Task: estimate the r2SCAN+rVV10 result for Rb3Ba2NpTe6 (C2/m).
Answer: formation energy -1.45 eV per atom

Task: estimate the r²SCAN result for Ce2Mg17Ru4 (I-42m).
Answer: electrons per atom (filled shells, Ce 5d) 3.0, band centre from the Fermi level (filled shells, Ce 5d) -2.71 eV, electrons per atom (filled shells, Ce 4f) 1.3, band centre from the Fermi level (filled shells, Ce 4f) -1.57 eV, electrons per atom (filled shells, Ru 4d) 7.8 and band centre from the Fermi level (filled shells, Ru 4d) -2.31 eV

Task: estimate the r2SCAN+rVV10 result for C8H8O (P21/c).
Answer: electron density of states mass 2.6 m_e, effective density of conduction states at 300 K 1.1e+20 per cm³, distance to the next conduction band 0.10 eV, hole density of states mass 24 m_e, effective density of valence states at 300 K 2.9e+21 per cm³ and distance to the next valence band 0.00 eV

Task: estimate the r2SCAN+rVV10 result for Tm(OH)₂Br (#11).
Answer: mean electron effective mass 1.10 electron masses

Task: estimate the r²SCAN result for CsTlSnO3 (C2/c).
Answer: electron mass (at 10° from [10−1]) 0.69 m_e, electron mass (at 23° from the normal to the ab plane) 0.73 m_e and electron mass (along b) 0.81 m_e

Task: estimate the r2SCAN shifted to the HSE06 gap result for K3Na2ReO6 (C2/m).
Answer: refractive index at long wavelengths 1.96, electronic permittivity 3.84, refractive index at 589 nm 2.04, birefringence at long wavelengths 0.012, birefringence at 589 nm 0.014 and Abbe number 15

Q: What does r²SCAN give for SrCaFe2As2F2 (P4mm)?
A: The mean Bader charge (Sr) is 1.58 e, the mean Bader charge (Ca) is 1.60 e, the mean Bader charge (Fe) is 0.50 e, the mean Bader charge (As) is -1.23 e and the mean Bader charge (F) is -0.86 e.

Q: What does r²SCAN give for YScMo₂C₃ (#8)?
A: The reflectance (450 nm) is 45 %, the reflectance (550 nm) is 45 %, the reflectance (633 nm) is 45 % and the reflectance (650 nm) is 45 %.

Task: estimate the r²SCAN result for Nb₂VTe₄ (#12).
Answer: states at the Fermi level per eV per atom of its element (Nb 4d) 0.74, states at the Fermi level per eV per atom of its element (V 3d) 0.83, states at the Fermi level per eV per atom of its element (Te 5s) 0.010 and states at the Fermi level per eV per atom of its element (Te 5p) 0.15

Q: What does r²SCAN give for LaNiCu₂Zn (#44)?
A: The elastic constant (C11) is 125 GPa, the elastic constant (C12) is 60.8 GPa, the elastic constant (C13) is 90.0 GPa, the elastic constant (C22) is 127 GPa, the elastic constant (C23) is 87.9 GPa and the elastic constant (C33) is 130 GPa.

Task: estimate the r²SCAN result for Pt₃CuAu₂ (#164).
Answer: resistivity times mean free path along worst axis 13.9 ×10⁻¹⁶ Ω m²

Q: What does r²SCAN give for Hf₂Ga₂Al (#43)?
A: The plasma frequency is 3.59 eV, the rms Fermi velocity is 4.24 ×10⁵ m/s, the resistivity times mean free path is 17.5 ×10⁻¹⁶ Ω m², the lowest plasma frequency is 2.91 eV, the highest plasma frequency is 4.13 eV and the resistivity times mean free path along best axis is 14.1 ×10⁻¹⁶ Ω m².